Calculated properties

- BaSrAlNbO6 in F-43m: GGA-PBEsol (remark: doubtful: the cell and its end members may not have kept one structure) enthalpy of mixing ΔH_mix from the Fm-3m end members Sr2AlNbO6 and Ba2AlNbO6 6.528 meV/atom